* AgHoFr2Br6 (space group Fm-3m): r2SCAN+rVV10 volume 34.8 Å³ per atom
* Cu2AgBaF8 (space group I-4): r2SCAN+U volume 13.4 Å³ per atom
* BiCdSb (space group P1): r2SCAN+rVV10 volume 27.8 Å³ per atom
* Mn10MgN8 (space group C2/m): r2SCAN volume 10.3 Å³ per atom